Simulation summary

Formula & Symmetry & Case & Theory & Remark & Result \\
\hline
CaFeMnGe2 & No. 119 & - & DFT (PBEsol) & - & volume 16.2 Å³/atom \\
Cs2Rb2I3Br & No. 8 & - & DFT (PBEsol) & - & static dielectric constant 5.5 \\
GeB2ZrS3O3 & No. 1 & - & MACE-MPA-0 (machine-learned potential) & - & formation energy -1.58 eV/atom \\
CsTl2InCl6 & No. 146 & on the lattice of CsK2InCl6 & hybrid DFT (HSE06) & - & calculated band gap 4.50 eV \\
In6TeS12 & No. 148 & - & hybrid DFT (HSE06) & doubtful: it relaxed to a cell whose proportions differ from the given one's by over 8% & formation energy -0.36 eV/atom \\
BaNi2Cu3 & No. 191 & - & PET-OMat-S (machine-learned potential) & - & formation energy 0.04 eV/atom \\
Ca2Co4B4ON & Cmmm & +1.2% uniaxial strain along [100] & CHGNet 0.3.0 (machine-learned potential) & - & volume 10.7 Å³/atom \\
Rh3Ag2Sb & No. 164 & +2.4% biaxial strain in the (0001) plane & hybrid DFT (HSE06) & - & density of states within about 0.2 eV of the Fermi level 0.612 states/eV per atom; energy relative to the unstrained cell 17.52 meV/atom; mean in-plane stress, positive in tension 7.121 GPa \\
Li2GeSe3 & No. 44 & - & PET-MAD-S 1.6 (machine-learned potential) & - & volume 23.7 Å³/atom \\
Cd3Zn2Se2Te3 & No. 44 & -2% biaxial strain in the (010) plane & Stillinger-Weber (force field) & - & energy relative to the unstrained cell 6.361 meV/atom; mean in-plane stress, positive in tension -1.777 GPa \\
NiNbAl2 & P4/mmm & - & r2SCAN+rVV10 & - & volume 14.3 Å³/atom \\
CuAgGaBO4 & No. 82 & - & SevenNet-0 (machine-learned potential) & doubtful: the cell and its end members may not have kept one structure & energy of mixing from Ag2GaBO4 and Cu2GaBO4 in the I-4 structure 3.924 meV/atom \\